Simulation summary

With DFT (r2SCAN), we obtain for monoclinic Ag₂CmO₄ (C2/c) a total moment μ_tot of 6 μB per formula unit and a spontaneous magnetization of 0.76 T.
With r2SCAN+rVV10, we obtain for rhombohedral SrAgSBr (R3̄m) an E_above_hull of 35 meV per atom, an E_coh per atom of 3.95 eV atom⁻¹ and a theoretical density of 4.74 g cm⁻³.
With hybrid DFT (HSE06), we obtain for rhombohedral Ag₆AlF₁₂ (R3̄) a computed bandgap energy of 0.06 eV.
With DFT (r2SCAN), we obtain for orthorhombic ZrAgInSn (Pmmm) a ⟨V_Bader⟩(Zr) of 16.5 Å3, a ⟨V_Bader⟩(Ag) of 20.9 Å3, a ⟨V_Bader⟩(In) of 21.9 Å3 and a ⟨V_Bader⟩(Sn) of 24.7 Å3.
Calculations on tetragonal MnNi₉Cu₂ (P4/mmm) with DFT (r2SCAN) (remark: metallic, and in good metals electrons carry most of the heat) yield a B/G of 2.20, a longitudinal elastic wave velocity (vl) of 5.94 km/s, a transverse sound velocity of 3.16 km/s, a mean sound speed of 3.53 km/s, a Debye temperature θD of 475 K and a minimum lattice thermal conductivity of 1.4 W/m·K.
Calculations on Ba2PdIn4Ga3 (P-4m2) with DFT (r2SCAN) yield a real relative permittivity (n² − k²) at 633 nm of -6.8 and an ε″(633 nm) of 24.
With DFT (r2SCAN), we obtain for CrSbTe (P213) an EFG Vzz (Cr) of -0.45 ×10²¹ V/m², a Cr quadrupolar asymmetry parameter ηQ of 0.00, a size of the Cr NMR quadrupolar coupling CQ of 1.62 MHz, a highest Cr NQR frequency of 0.812 MHz, an EFG Vzz (Sb) of 47.1 ×10²¹ V/m² and a Sb quadrupolar asymmetry parameter ηQ of 0.00.
With DFT (r2SCAN), we obtain for orthorhombic LiEuTiO₄ (Pbcm) a C11 of 107 GPa, a C12 of 110 GPa, a C13 of 102 GPa, a C22 of 228 GPa, a C23 of 66.7 GPa and a C33 of 236 GPa.